Task: estimate the r²SCAN+rVV10 result for BaTa3Se6 (space group P63/mcm).
Answer: Re εr at 633 nm wavelength 11 and imaginary relative permittivity (2nk) at 633 nm 4.0

Q: What does r2SCAN give for Ba3Cu4Zn2 (space group C2/m)?
A: The Re εr at 633 nm wavelength is -7.5 and the imaginary relative permittivity (2nk) at 633 nm is 12.

Q: What does r2SCAN give for HfZr2Rh2CuAl3 (space group Amm2)?
A: The Re εr at 633 nm wavelength is 1.0 and the imaginary relative permittivity (2nk) at 633 nm is 25.

Q: What does r2SCAN give for cubic InNi₄U (space group F4̄3m)?
A: The Re εr at 633 nm wavelength is 4.7 and the imaginary relative permittivity (2nk) at 633 nm is 20.

Q: What does r2SCAN give for orthorhombic SnCu (space group Cmcm)?
A: The Re εr at 633 nm wavelength is -19 and the imaginary relative permittivity (2nk) at 633 nm is 22.

Task: estimate the r2SCAN result for tetragonal PtIrCa₂N (space group P4/mmm).
Answer: Re εr at 633 nm wavelength -7.1 and imaginary relative permittivity (2nk) at 633 nm 13

Task: estimate the r2SCAN result for YSc2ZrN4 (space group R3m).
Answer: Re εr at 633 nm wavelength 1.7 and imaginary relative permittivity (2nk) at 633 nm 0.54

Q: What does r2SCAN give for Zr6Si2P (space group P-62m)?
A: The Re εr at 633 nm wavelength is -6.0 and the imaginary relative permittivity (2nk) at 633 nm is 26.

Q: What does r2SCAN give for MgCuSn (space group F-43m)?
A: The Re εr at 633 nm wavelength is -1.9 and the imaginary relative permittivity (2nk) at 633 nm is 1.7.

Q: What does r2SCAN give for trigonal Al₁₃Mg₇ (space group P3̄m1)?
A: The Re εr at 633 nm wavelength is -40 and the imaginary relative permittivity (2nk) at 633 nm is 26.

Task: estimate the r2SCAN result for orthorhombic NiCoY₂Si₄ (space group Amm2).
Answer: Re εr at 633 nm wavelength 5.8 and imaginary relative permittivity (2nk) at 633 nm 15

Task: estimate the r2SCAN result for PtHg (space group P4/mmm).
Answer: Re εr at 633 nm wavelength -3.0 and imaginary relative permittivity (2nk) at 633 nm 15

Q: What does r2SCAN give for La4ZnIn3 (space group P4/mmm)?
A: The Re εr at 633 nm wavelength is -1.2 and the imaginary relative permittivity (2nk) at 633 nm is 25.

Q: What does r2SCAN give for SrMgCu10 (space group Pmmm)?
A: The Re εr at 633 nm wavelength is -12 and the imaginary relative permittivity (2nk) at 633 nm is 11.

Task: estimate the r2SCAN result for tetragonal Zn₅Au₄Ta (space group P4/mmm).
Answer: Re εr at 633 nm wavelength -8.2 and imaginary relative permittivity (2nk) at 633 nm 18

Q: What does r2SCAN give for monoclinic NiCa₂Si₂ (space group C2/m)?
A: The Re εr at 633 nm wavelength is 5.2 and the imaginary relative permittivity (2nk) at 633 nm is 14.

Q: What does r²SCAN+rVV10 give for ThSbTe (space group P4/nmm)?
A: The Re εr at 633 nm wavelength is 9.1 and the imaginary relative permittivity (2nk) at 633 nm is 5.7.

Task: estimate the r2SCAN result for alpha-Sn (space group Fd-3m).
Answer: Re εr at 633 nm wavelength 9.3 and imaginary relative permittivity (2nk) at 633 nm 14

Task: estimate the r²SCAN+rVV10 result for rhombohedral Y₈P₃Te₃S (space group R3̄m).
Answer: Re εr at 633 nm wavelength 2.7 and imaginary relative permittivity (2nk) at 633 nm 7.0

Q: What does r2SCAN give for orthorhombic Ga₃PtNb₁₂ (space group Pmmm)?
A: The Re εr at 633 nm wavelength is -6.3 and the imaginary relative permittivity (2nk) at 633 nm is 33.

Task: estimate the r2SCAN result for HfMo (space group Imma).
Answer: Re εr at 633 nm wavelength 6.7 and imaginary relative permittivity (2nk) at 633 nm 17

Task: estimate the r2SCAN result for Pd8SiAs2 (space group C2/m).
Answer: Re εr at 633 nm wavelength -4.0 and imaginary relative permittivity (2nk) at 633 nm 20

Q: What does r2SCAN give for tetragonal Zn₂Cu₄TiSc (space group P4/mmm)?
A: The Re εr at 633 nm wavelength is -2.2 and the imaginary relative permittivity (2nk) at 633 nm is 11.

Task: estimate the r2SCAN result for orthorhombic Co₃ZrHf₂ (space group Cmmm).
Answer: Re εr at 633 nm wavelength 9.3 and imaginary relative permittivity (2nk) at 633 nm 15